Calculated properties

We ran r2SCAN, averaged at 300 K on In2Te2S in Imm2 and found that its mean hole mass is 0.897 mₑ.